Calculated properties

LAK on r2SCAN geometries run on a-InGaZnO4 at a low density of 5.53 g/cm³, O atom (bonded to 3 Ga; 3.48 Å from the defect) at interstitial H (charge -1; as a hydroxyl; nearest metals In at 2.6 Å, Ga at 2.6 Å, Ga at 3.1 Å, In at 3.3 Å and Ga at 3.4 Å) (remark: such values missed their lab check; a learned potential made the glass; metals trap two of the electrons, and in HSE06 such forms are almost never as stable as charge +1) finished: quadrupole coupling C_Q of ¹⁷O = 4.25 MHz
HSE06 on r2SCAN geometries run on amorphous 1:3:6 indium-gallium-zinc oxide, O atom (bonded to 1 Ga and 2 Zn; 2.96 Å from the defect) at an O vacancy holding one H (charge +1; as H on metal; the missing O was bonded to 1 Ga and 3 Zn; nearest metals Zn at 1.7 Å, Zn at 1.9 Å, Zn at 2.2 Å, Ga at 2.9 Å and Zn at 2.9 Å) (remark: such values missed their lab check; a learned potential made the glass) finished: quadrupole coupling C_Q of ¹⁷O = 5.73 MHz
r²SCAN run on amorphous 3:1:1 indium-gallium-zinc oxide, O atom (bonded to 2 In and 1 Ga at 1.88 to 2.15 Å) (the lower in coupling of 2 such), pristine, quenched model 4 (remark: such values missed their lab check; a learned potential made the glass) finished: quadrupole coupling C_Q of ¹⁷O = 2.47 MHz, field-gradient asymmetry η = 0.46
r2SCAN with semicore states run on amorphous 1:3:2 indium-gallium-zinc oxide, O atom (bonded to 1 Ga and 2 Zn at 1.78 to 1.96 Å), pristine, quenched model 3 (remark: such values missed their lab check; a learned potential made the glass) finished: quadrupole coupling C_Q of ¹⁷O = 5.59 MHz